Simulation summary

Task: estimate the HSE06 on r2SCAN geometries result for an In atom (neighbours O at 2.04, 2.05, 2.11, 2.20 and 2.36 Å; nearest metal Zn at 3.06 Å; 4.36 Å from the defect) at interstitial H (charge 0; as H on metal; nearest metals Zn at 1.8 Å, In at 2.1 Å, In at 2.7 Å, Ga at 3.2 Å and In at 3.5 Å) in a-InGaZnO4 (cooling rate 270 K/ps) (remark: a learned potential made the glass; the structure isn't a minimum in HSE06; this method's Ga and In couplings were 30 to 70% too small in two measured radicals; the isotropic part lacks core polarization; this form is never the stable one in HSE06).
Answer: isotropic ¹¹⁵In hyperfine coupling -36.4 MHz, principal ¹¹⁵In hyperfine value (smallest in size) -34.5 MHz, principal ¹¹⁵In hyperfine value (middle in size) -36.8 MHz and principal ¹¹⁵In hyperfine value (largest in size) -37.8 MHz